formula & space group & functional & volume-specific absorption cross-section σ$_{abs}$/V of a small sphere in H₂O (400–700 nm) [μm²/μm³] & volume-specific absorption cross-section σ$_{abs}$/V of a small sphere in H₂O (700–1350 nm) [μm²/μm³] \\
\hline
Sc3WRu4 & R-3m & r2SCAN & 9.3 & 3.3 \\